Simulation summary

r²SCAN predicts that polar orthorhombic (Pca21) Hf0.5Zr0.5O2 with Ba on 3.12% of the cation sites and compensating vacancies on 1.56% of the O sites ((111) film at +3% biaxial strain, one quasi-random Zr16Hf15BaO63 cell, uniform polarization reversal with the polar and spacer layers swapping roles) (remark: the same calculation in r2SCAN+rVV10 missed its lab check; real films switch at far lower fields) has a theoretical intrinsic coercivity from the steepest slope of the polarization-reversal path, forward of 6.5 MV/cm and an intrinsic Ec from the steepest slope of the path (backward) of 6.9 MV/cm.
HSE06 at r2SCAN's lattice gives the O–O complex (Oᵢ–Oᵢ) in monoclinic ZrO₂ (charge -2, C1 symmetry, local vibrational mode: the only one, mainly a stretch of O-O) (remark: its lab check passed, but had no case like this) a vibrational frequency in the harmonic approximation of 1034 1/cm.
harmonic transition-state theory on r2SCAN+rVV10//rev-vdW-DF2 predicts that the surface step dmap* + CH₃CH₂OH* → Hdmap* + CH₃CH₂O* over the (111) facet of Ni (Hdmap: 1-dimethylamino-2-propanol, dmap: 1-dimethylamino-2-propoxide) (remark: the same calculation in rev-vdW-DF2 missed its lab check on barriers; the saddle has no imaginary mode on a rigid slab) has a log₁₀(k1/s⁻¹), forward step, per site with θ = 1 for each adsorbed reactant, T = 200 °C of 7.7, a log₁₀(k1/s⁻¹), forward step, per site with θ = 1 for each adsorbed reactant, T = 300 °C of 8.4, a log₁₀(k1/s⁻¹), forward step, per site with θ = 1 for each adsorbed reactant, T = 400 °C of 8.9 and a common logarithm of the rate constant of the back reaction in s⁻¹ per site, at 300 °C and unit coverages of 11.2.
r2SCAN-D4//ωB97X-D3(BJ) gives the gas-phase dissociative ionization e⁻ + Hf(OMe)3(OSiMe3) → Hf(OMe)3⁺ + OSiMe3 + 2 e⁻ (remark: not checked against measurements) a 0 K thermochemical threshold energy of 11.73 eV.
r2SCAN+rVV10 with HSE06 band edges predicts that Sn replacing Sb (Sn_Sb) in monoclinic BiSbTe₃ (P2/m) (an ordered alloy, in the growth that favours it most, with chemical potentials relative to the elements of -0.58 eV for Sn and -0.33 eV for Sb) (remark: an unsure finite-size correction; not checked against measurements) has a formation energy (charge -1, Fermi level at VBM) of 0.22 eV and a formation energy ΔEf with the Fermi level at the center of the bandgap of -0.08 eV.
r2SCAN on HSE06 geometries gives Fe replacing La (Fe_La) in A-type La₂O₃ (charge +2, spin 7/2, about Cs symmetry, nucleus: Fe with 4 O at 1.91 Å, part of the defect and with the most spin) (remark: transition-metal guests' couplings missed their lab check; the orbital term is left out, and may be large) an isotropic hyperfine constant a of iron-57 of -9.56 MHz and an axial component T of the ⁵⁷Fe hyperfine tensor (A∥ = a_iso + 2T) of -0.04 MHz.
r2SCAN on HSE06 geometries gives the Ti–C complex (Ti_Si–C_Si) in 4H-SiC (4H polytype, charge -1, spin 1/2, on the quasi-cubic site of Si and the quasi-cubic site of Si, about C1 symmetry, nucleus: C with 4 C at 1.60 to 1.68 Å, part of the defect, 3.1 Å from the atom with the most spin) a site spin magnetisation (Voronoi-cell integration) of 0.034 electrons.
r2SCAN+rVV10 predicts that a bilayer of boron phosphide on MoSSe (S-Mo-Se from the bottom) with its upper layer shifted 5/6 of the cell's long diagonal from AbA Ac stacking (sites lettered from the bottom, anions in capitals, strained to a common lattice, AbA Ba is at 1/3) (remark: not checked against measurements) has an energy difference from the AbA Ba stacking of 7.72 meV per unit cell, a vdW gap d_vdW (atomic plane to atomic plane) of 3.693 Å and an electrostatic potential step Δφ across the slab (vacuum above minus below) of 860.8 mV.
r2SCAN ΔSCF on r2SCAN+rVV10 geometries gives a C atom (in C6H16NSi; bonded to 3 H and C; C-C 1.53 Å) of reacted SiH3(NiPr2) (split into C6H16NSi (on Al and N) and H (on Al)) on bare AlN (10-10) substrate (coverage 1.08 per nm²) (remark: not checked against measurements; other products may be lower) a C 1s binding energy shift relative to C bonded to 3 H and C in gas-phase SiH₃(NiPr₂) of -0.30 eV, an initial-state C 1s CLS vs. C with 3 H and one C as nearest neighbors in SiH₃(NiPr₂) vapor of 0.84 eV and a final-state contribution to the C 1s core-level shift relative to C bonded to 3 H and C in gas-phase SiH₃(NiPr₂) of -1.14 eV.
PBEsol predicts that polar orthorhombic (Pca2_1) Hf₀.₅Zr₀.₅O₂, Sr on 3.12% of cation sites, compensating O vacancies on 1.56% of O sites, uncompensated O vacancies on 1.56% of O sites (stress-free, one quasi-random Zr16Hf15SrO62 cell, uniform polarization reversal with oxygen crossing the cation planes, through Pbcm) (remark: not checked against measurements) has a polarisation switching barrier of 143.7 meV per formula unit, an end-point energy difference of the switching path (final minus initial) at fixed dopant arrangement of 6.8 meV per formula unit and a Ps = ΔP/2 along the c axis of 65.7 μC/cm2.
DD-RSH-CAM gives a Na interstitial defect (Naᵢ) in quartz-type GeO₂ (remark: a lower state may be missing; the host's gap may be too wide; this method missed its lab check) a (+1/0) level's depth below the conduction band minimum of 0.29 eV.
PBEsol predicts that diffusion of the interstitial O along the coincidence interface of Al-terminated θ-CuAl2(001) with O-terminated α-quartz SiO2(0001) (matched at 3:5 surface cells, rotated by 15°, SiO2 strained by 3.5% and -0.4%) (remark: the same calculation in r2SCAN missed its lab check; an idealized interface) has a segregation energy relative to the same defect in bulk CuAl₂ (negative = favourable) of -1.01 eV.